{"formula": "TlRuCrO6", "sg": "P-31c", "xc": "r2SCAN", "net spin moment [μ_B/atom]": 0.5}
{"formula": "tetragonal Mn3Pd", "sg": "No. 115", "xc": "LDA", "net spin moment [μ_B/atom]": 0.0}
{"formula": "monoclinic V2Hf2O7", "sg": "No. 12", "xc": "LDA", "net spin moment [μ_B/atom]": 0.4}
{"formula": "monoclinic FeGaI6", "sg": "No. 8", "case": "at 2 GPa", "xc": "PBEsol+SOC", "net spin moment [μ_B/atom]": 0.6}